Calculated properties

r²SCAN run on MgO (Fm-3m), Ga on Mg's site next to a vacancy of O, charge +1 (remark: such values missed their lab check) finished: O 1s core-electron binding energy shift ΔCEBE referenced to defect-free bulk (initial-state model, mean of 4 atoms at a distance of 2.4 Å from the defect centre) = 0.74 eV, oxygen 1s initial-state core-level shift (CLS) in binding energy with respect to the pristine crystal, for the one atom with the lower value among 2 inequivalent types 3.1 Å from the center of the defect = 0.48 eV, O 1s BE(defective) − BE(pristine), initial state only, single atom, higher-valued of 2 kinds of site at 3.1 Å from the defect centre = 0.63 eV, O 1s core-electron binding energy shift ΔCEBE referenced to defect-free bulk (initial-state model, mean of 4 atoms at a distance of 3.7 Å from the defect centre) = 0.52 eV